Within r2SCAN molecular dynamics, the recoil ejection of CuF from the surface of clean Cu(111) + 1.5 F/nm² (kick along the outward normal to the group CuF as a whole with ligands that it shared with its neighbours, which has 9 Cu-Cu and 2 F-Cu bonds to the surface and whose Cu lies 1.40 Å below the highest atom, 0.66 nm² cell at 0 K, one trajectory after a recoil of 5.423 eV) (remark: may be off, as the trajectory didn't conserve energy well) is found to have a restoring force on CuF at 144.79 fs of 0.44 eV/Å.